DFT results

With PET-OMAD-S (machine-learned potential), we obtain for MgCdZnO3 [P3m1] (+3% uniaxial strain along [0001]) a minimum optical phonon frequency ω_min at the Γ point (imaginary modes negative) of 61.17 cm⁻¹.
Calculations on Mo1 N2 Zr1 [P-6m2] with PET-OMAD-S (machine-learned potential) yield a minimum optical phonon frequency ω_min at the Γ point (imaginary modes negative) of 176.9 cm⁻¹.